First-principles data

r2SCAN meta-GGA gives a Ga atom (bonded to 4 O; 3.25 Å from the defect) at interstitial H (charge -1; as a hydroxyl; nearest metals Ga at 2.4 Å, Zn at 2.6 Å, In at 2.6 Å, Ga at 3.0 Å and Ga at 3.1 Å) in amorphous InGaZnO4 of low density (4.75 g/cm³) (remark: such values missed their lab check; a learned potential made the glass; metals trap two of the electrons, and in HSE06 such forms are almost never as stable as charge +1; includes a lasting rearrangement of the glass) a gallium-71 quadrupolar coupling C_Q of 28.3 MHz and an asymmetry parameter of the nuclear quadrupole interaction of 0.75.